DFT results

crystal  space group  system  theory  remark  result
δ′-niobium mononitride (11-20) surface  -  slab thickness = 7.5 Å  r2SCAN  -  density of states within about 0.2 eV of the Fermi level 0.372 states/eV per atom
CuSnO2  No. 99  two-dimensional (2D) nanosheet, 2 layers thick  vdW-DF2  doubtful  density of states within about 0.2 eV of the Fermi level 0.307 states/eV per atom
CrB4  Immm  -  PBE  -  density of states within about 0.2 eV of the Fermi level 0.103 states/eV per atom
RhO2  P42/mnm  (001) surface, 4.7 Å film  PBE  -  density of states within about 0.2 eV of the Fermi level 1.076 states/eV per atom
RuNi (10-10) surface  No. 166  slab thickness = 5.2 Å  r2SCAN  -  density of states within about 0.2 eV of the Fermi level 1.753 states/eV per atom
Fe2SSe  No. 11  two-dimensional (2D) nanosheet, thickness 1 layer  rVV10  doubtful  density of states within about 0.2 eV of the Fermi level 0.601 states/eV per atom
tantalum diselenide  No. 194  two-dimensional (2D) nanosheet, 2 layers thick  PBE+D3(BJ)  -  density of states within about 0.2 eV of the Fermi level 0.805 states/eV per atom
Rh3Al  P63/mmc  (0001) surface, 6.5 Å film  r2SCAN  -  density of states within about 0.2 eV of the Fermi level 1.153 states/eV per atom
TiGeSi (110) surface  No. 22  slab thickness = 4.2 Å  r2SCAN  -  density of states within about 0.2 eV of the Fermi level 0.349 states/eV per atom
WMoReS6  Cm  sheet, 1 layer  r²SCAN+D3(BJ)  -  density of states within about 0.2 eV of the Fermi level 0.437 states/eV per atom
PtNiSi2 (100) surface  No. 31  slab thickness = 5.3 Å  PBE  -  density of states within about 0.2 eV of the Fermi level 0.460 states/eV per atom
TiCoNiSi6 (100) surface  No. 107  slab thickness = 5.5 Å  PBE  doubtful  density of states within about 0.2 eV of the Fermi level 0.488 states/eV per atom
C40 tantalum disilicide (0001) surface  No. 180  slab thickness = 13.1 Å  PBE  -  density of states within about 0.2 eV of the Fermi level 0.634 states/eV per atom
PdNiGeSi  P21/m  (010) surface, 3.4 Å film  PBE  -  density of states within about 0.2 eV of the Fermi level 0.592 states/eV per atom
cobalt  -  (10-10) slab, roughly 11 Å in thickness, outermost Co sites occupied by Rh  LDA (VWN)  -  density of states within about 0.2 eV of the Fermi level 1.102 states/eV per atom; spin polarisation near the Fermi level -41.03 %; largest spin moment on one atom 1.721 μB
ScZrCu2  P4/mmm  (110) surface, 9.0 Å film  PBE  -  density of states within about 0.2 eV of the Fermi level 1.183 states/eV per atom
VMoAs2 (10-10) surface  No. 164  slab thickness = 8.6 Å  PBE  -  density of states within about 0.2 eV of the Fermi level 0.955 states/eV per atom
lanthanum monoxide (110) surface  No. 225  slab thickness = 5.4 Å  PBE+D3  -  density of states within about 0.2 eV of the Fermi level 0.723 states/eV per atom
hcp copper  -  -  revPBE  -  density of states within about 0.2 eV of the Fermi level 0.339 states/eV per atom; mean Fermi velocity 9.503 10⁵ m/s
NiZnSn2 (10-10) surface  No. 164  slab thickness = 14.4 Å  LDA  -  density of states within about 0.2 eV of the Fermi level 0.436 states/eV per atom
WHfSe4  Cm  sheet, 1 layer  optB88-vdW  -  density of states within about 0.2 eV of the Fermi level 0.597 states/eV per atom
CoPdGeSi (001) surface  No. 4  slab thickness = 14.1 Å  PBE  -  density of states within about 0.2 eV of the Fermi level 0.477 states/eV per atom
Ta2ZnS4  No. 164  two-dimensional (2D) nanosheet, 2 layers thick  PBE+D3(BJ)  doubtful  density of states within about 0.2 eV of the Fermi level 0.106 states/eV per atom
MnP-type nickel germanide (001) surface  -  slab thickness = 11.5 Å  PBE  -  density of states within about 0.2 eV of the Fermi level 0.470 states/eV per atom
Ni2Cu3Al5 (010) surface  No. 8  slab thickness = 6.0 Å  r2SCAN  -  density of states within about 0.2 eV of the Fermi level 0.457 states/eV per atom
tetragonal tungsten disilicide (001) surface  -  slab thickness = 15.6 Å  LDA  -  density of states within about 0.2 eV of the Fermi level 0.422 states/eV per atom
orthorhombic platinum silicide (100) surface  -  slab thickness = 8.5 Å  PBE  -  density of states within about 0.2 eV of the Fermi level 0.358 states/eV per atom
HfVSe4  No. 10  -  PBE  -  density of states within about 0.2 eV of the Fermi level 0.430 states/eV per atom; spin polarisation near the Fermi level 71.73 %; largest spin moment on one atom 1.629 μB
MnNbAs2  -  (10-10) film, about 9 Å thick  PBE  -  density of states within about 0.2 eV of the Fermi level 0.734 states/eV per atom; spin polarisation near the Fermi level -31.72 %; largest spin moment on one atom 3.321 μB
TaNbC2  No. 187  -  PBEsol  -  density of states within about 0.2 eV of the Fermi level 0.441 states/eV per atom; mean Fermi velocity 6.032 10⁵ m/s
TaNbRu2  No. 123  -  optB86b-vdW  -  density of states within about 0.2 eV of the Fermi level 0.870 states/eV per atom; mean Fermi velocity 3.978 10⁵ m/s
LiIr3 (100) surface  No. 44  slab thickness = 8.0 Å  optB88-vdW  -  density of states within about 0.2 eV of the Fermi level 0.858 states/eV per atom